Computed values

| crystal | space group | system | functional | result |
|---|---|---|---|---|
| SiTe₂ | P2₁/c | - | HSE06+D3(BJ) | calculated Eg 1.39 eV |
| CdSr₂Ba | I4/mmm | - | HISS | bulk modulus K 14 GPa |
| Zr3SeS5 | R3 | +0.5% biaxial strain in the (0001) plane | PET-OMAD-S+D3(BJ) (machine-learned potential) | wavenumber of the lowest-lying optical phonon at the Brillouin zone centre (negative if imaginary) 78.47 cm⁻¹ |
| As₂O₂Se | I4/mmm | - | BEEF-vdW | wavenumber of the lowest-lying optical phonon at the Brillouin zone centre (negative if imaginary) -213.5 cm⁻¹ |